Simulation summary

| crystal | functional | remark | result |
|---|---|---|---|
| Ru(0001) on W-ended WC(0001) (tungsten carbide structure) | r2SCAN+rVV10 | - | ideal work of separation 5.85 J m⁻²; Wad (capped at 2γ_metal) 5.85 J m⁻²; Young's contact angle 36.4 deg; vertical distance across the interface 2.26 Å |
| KAs(010) [P212121] deposited on InP(110) [F-43m] | r2SCAN+rVV10 | - | ideal work of separation 0.500 J m⁻²; shortest distance across the interface 2.78 Å; interfacial dipole energy -2.33 eV |
| Ti2AlN(0001) [P63/mmc] deposited on AgGaTe2(101) [I-42d] | r2SCAN+rVV10 | this method failed a lab check: work of separation | ideal work of separation 2.98 J m⁻² |
| CuBS2(110) [I-42d] deposited on CaO(100) [Fm-3m] | r2SCAN+rVV10 | - | ideal work of separation 0.339 J m⁻²; shortest distance across the interface 2.89 Å; interfacial dipole energy 0.180 eV |
| SmRh(110) [Pm-3m] deposited on Cu2CdGeTe4(110) [I-42m] | r2SCAN+rVV10 | this method failed a lab check: work of separation | ideal work of separation 1.90 J m⁻² |
| I4/mmm In(101) on P6/mmm HfB2(11-20), fit 3 | r2SCAN+rVV10 | - | ideal work of separation 2.34 J m⁻²; shortest distance across the interface 2.40 Å; CPD -0.533 eV |
| GaSb(110) [F-43m] deposited on As2Te3(201) [C2/m] | r2SCAN+rVV10 | - | ideal work of separation 0.276 J m⁻²; shortest distance across the interface 2.84 Å; interfacial dipole energy 0.219 eV |
| Pb(100) [Fm-3m] deposited on ZnF2(100) [P42/mnm] | r2SCAN+rVV10 | this method failed a lab check: work of separation | ideal work of separation 0.321 J m⁻² |
| MoS2(0001) [R3m] deposited on AlP(110) [F-43m] | r2SCAN+rVV10 | - | ideal work of separation 0.250 J m⁻²; shortest distance across the interface 3.31 Å; interfacial dipole energy 0.0690 eV |
| FeF2(110) [P42/mnm] deposited on MgO(100) [Fm-3m] | r2SCAN+rVV10 | - | ideal work of separation 1.13 J m⁻²; shortest distance across the interface 1.95 Å; interfacial dipole energy 2.02 eV |
| Cu3Sn(100) [Pmmn] deposited on Cu(110) [Fm-3m] | r2SCAN+rVV10 | - | ideal work of separation 2.81 J m⁻²; shortest distance across the interface 2.34 Å; CPD 0.163 eV |
| Ge(100) [Fd-3m] deposited on CaZrO3(010) [Pnma] | r2SCAN+rVV10 | - | ideal work of separation 1.17 J m⁻²; shortest distance across the interface 1.87 Å; interfacial dipole energy 1.22 eV |
| BaPd(010) [Cmcm] deposited on AlInP2(100) [P-4m2] [zincblende (110)] | r2SCAN+rVV10 | this method failed a lab check: work of separation | ideal work of separation 1.11 J m⁻² |
| HfGeO4(001) [I41/a] deposited on HgCdTe2(001) [P-4m2] [zincblende (100)] | r2SCAN+rVV10 | - | ideal work of separation 0.296 J m⁻²; shortest distance across the interface 2.82 Å; interfacial dipole energy 0.00287 eV |
| Pt(100) [Fm-3m] deposited on YGa2(10-11) [P6/mmm], coincidence cell 4 | r2SCAN+rVV10 | - | ideal work of separation 4.49 J m⁻²; shortest distance across the interface 2.40 Å; CPD 1.69 eV |
| F-43m ScNiSb(110) on I-42m Cu2HgSiTe4(110), fit 2 | r2SCAN+rVV10 | - | ideal work of separation 1.43 J m⁻²; shortest distance across the interface 2.37 Å; interfacial dipole energy -1.06 eV |
| SrMoO4(001) [I41/a] deposited on LaAlO3(100) [Pm-3m] | r2SCAN+rVV10 | - | ideal work of separation 1.48 J m⁻²; shortest distance across the interface 1.85 Å; interfacial dipole energy -0.723 eV |
| HoNiSb(110) [F-43m] deposited on GaAs(110) [F-43m] | r2SCAN+rVV10 | - | ideal work of separation 1.38 J m⁻²; shortest distance across the interface 2.39 Å; interfacial dipole energy -0.903 eV |
| DyH2(110) [Fm-3m] deposited on CdS(110) [F-43m] | r2SCAN+rVV10 | this method failed a lab check: work of separation | ideal work of separation 1.30 J m⁻² |
| RuGe(100) [P213] deposited on Ag2SiS3(001) [P21/c] | r2SCAN+rVV10 | - | ideal work of separation 1.58 J m⁻²; shortest distance across the interface 2.34 Å; interfacial dipole energy -0.212 eV |
| CoPt(001) [P4/mmm] deposited on Ba3GeO(010) [Pnma] | r2SCAN+rVV10 | this method failed a lab check: work of separation | ideal work of separation 1.39 J m⁻² |
| BeTe(110) [F-43m] deposited on BaO(100) [Fm-3m] | r2SCAN+rVV10 | - | ideal work of separation 0.249 J m⁻²; shortest distance across the interface 3.70 Å; interfacial dipole energy 0.339 eV |
| NbN(100) [Fm-3m] deposited on TaMoN(001) [P4/nmm] | r2SCAN+rVV10 | - | ideal work of separation 3.37 J m⁻²; shortest distance across the interface 2.25 Å; CPD 0.507 eV |
| P63mc CdS(10-10) on R-3m RbPrSe2(10-14) | r2SCAN+rVV10 | - | ideal work of separation 0.523 J m⁻²; shortest distance across the interface 2.66 Å; interfacial dipole energy 1.19 eV |
| P63/m Si3N4(10-10) on P21/c Ca3WO6(10-1) | r2SCAN+rVV10 | - | ideal work of separation 2.72 J m⁻²; shortest distance across the interface 1.65 Å; interfacial dipole energy 1.41 eV |
| Ag(100) [Fm-3m] deposited on TaN(10-10) [P-6m2] | r2SCAN+rVV10 | - | ideal work of separation 1.77 J m⁻²; shortest distance across the interface 2.28 Å; CPD -1.19 eV |
| F-43m InSb(110) on Fm-3m MgO(100), fit 2 | r2SCAN+rVV10 | - | ideal work of separation 0.257 J m⁻²; shortest distance across the interface 3.30 Å; interfacial dipole energy 0.380 eV |
| Ca3GeO(121) [Imma] deposited on Si(110) [Fd-3m] | r2SCAN+rVV10 | - | ideal work of separation 1.63 J m⁻²; shortest distance across the interface 2.56 Å; interfacial dipole energy -2.83 eV |
| Au(110) [Fm-3m] deposited on Gd2Sn2O7(110) [Fd-3m] | r2SCAN+rVV10 | this method failed a lab check: work of separation | ideal work of separation 0.845 J m⁻² |
| ZrC(100) [Fm-3m] deposited on TaN(100) [Fm-3m] | r2SCAN+rVV10 | - | ideal work of separation 1.80 J m⁻²; shortest distance across the interface 2.01 Å; CPD 0.977 eV |
| R-3m RbLuS2(0001) on Fm-3m CaS(100) | r2SCAN+rVV10 | - | ideal work of separation 0.163 J m⁻²; shortest distance across the interface 3.55 Å; interfacial dipole energy -0.648 eV |
| ZrSi(010) [Cmcm] deposited on Ti3AlC(100) [Pm-3m] | r2SCAN+rVV10 | - | ideal work of separation 3.31 J m⁻²; shortest distance across the interface 1.91 Å; CPD 0.164 eV |